Simulation summary

Calculations on cubic SnCu4Ti (F-43m) with r²SCAN yield an ωp of 2.19 eV, a r.m.s. Fermi speed of 2.53 ×10⁵ m/s, a ρ0 × λ of 36.9 ×10⁻¹⁶ Ω m² and a charge-current spin polarization Pj of -15 %.
With r²SCAN, we obtain for hexagonal Al3FeHf2 (P6_3/mmc) an ωp of 2.46 eV, a r.m.s. Fermi speed of 2.69 ×10⁵ m/s, a ρ0 × λ of 23.3 ×10⁻¹⁶ Ω m², a minimum plasma frequency of 1.87 eV, a largest intraband plasma frequency of 3.34 eV and a resistivity–mean free path product along the best axis of 12.9 ×10⁻¹⁶ Ω m².